Simulation summary

A Zn atom (bonded to 4 O; 3.11 Å from the defect) at an O vacancy (charge +2; the missing O was bonded to 1 In, 1 Ga and 1 Zn; nearest metals Zn at 2.0 Å, In at 2.3 Å, Ga at 2.5 Å, Zn at 3.1 Å and In at 3.3 Å) in amorphous InGaZnO4 (cooled at 270 K/ps) was studied in LAK on r²SCAN geometries (remark: such values missed their lab check; a learned potential made the glass), where its ⁶⁷Zn quadrupole coupling constant (C_Q) equals 19.7 MHz.